Compound  Symmetry  Method  Volume [A^3/atom]
Sr2NiPt3Ge4  P-4m2  GGA-PBEsol  18.8